Calculated properties

| formula | symmetry | theory | formation energy [eV/atom] |
|---|---|---|---|
| tetragonal Co4Mn3Si | P4/mmm | DFT (PBEsol) | -0.20 |